Simulation summary

[PET-OMAD-S (machine-learned potential)] half-Heusler LiAlSn (space group F-43m, #216): ΔEf = -0.2 eV atom⁻¹
[PBEsol+SOC] Ba2ScZrO6 (space group C2/m, #12), keeping the Ba2YZrO6 lattice: DOS within ~0.2 eV of EF = 0.708 states/eV per atom
[rVV10] fluorite-type SrCl2 (space group Fm-3m), -1.6% uniaxial strain along [110]: lowest ω_opt(Γ) (< 0 if imaginary) = 139.7 1/cm
[r2SCAN+rVV10] MgZn5CdS7 (space group Cm, #8): theoretical min. direct gap = 2.553 eV
[DFT-PBEsol] Ba4PI4Br (space group C2/m), -0.8% biaxial strain in the (100) plane: static relative permittivity = 9
[DFT-r2SCAN] InAl2PAs2 (space group P3m1, #156): volume = 24 Å³ per atom
[DFT-r2SCAN] BaNa2Mg (space group Fm-3m, #225): DOS within ~0.2 eV of EF = 1.008 states/eV per atom, Fermi-surface average of vF = 3.608 10⁵ m/s, isotropically averaged Drude plasma energy = 3.503 eV, direction-averaged ρλ = 20.28 10⁻¹⁶ Ω m²
[r2SCAN+SOC] IrAl5 (space group Pmmm, #47): DOS within ~0.2 eV of EF = 0.361 states/eV per atom
[MACE-MPA-0 (machine-learned potential)] tetragonal scheelite BiVO4 (space group I4_1/a, #88), -1% (001) biaxial strain: E_strained − E_unstrained = 1.741 meV per atom, average in-plane normal stress (+ tensile, − compressive) = -2.154 GPa
[DFT (LDA)] CeIrPt (space group Imma, #74): DOS within ~0.2 eV of EF = 1.515 states/eV per atom
[DFT-r2SCAN] NaLiCdO2 (space group C2/m, #12) (remark: without LO-TO splitting): highest-frequency Γ mode without LO–TO splitting = 559 1/cm
[DFT-HSE06] Sr2Au3Si (space group R-3m, #166): ΔEf = -0.5 eV atom⁻¹
[DFT-PBEsol] RbBaF3 (space group R3c, #161): bulk modulus K = 31 GPa
[DFT-r2SCAN] Mo2CuRh (space group P4/mmm, #123): volume = 14 Å³ per atom
[DFT-PBEsol] Ag2AlBS4 (space group I-4, #82), -0.75% (001) biaxial strain (remark: without LO-TO splitting): highest-frequency Γ mode without LO–TO splitting = 616 1/cm
[DFT (LDA)] Ti4NiCu (space group P4/mmm, #123): DOS within ~0.2 eV of EF = 0.651 states/eV per atom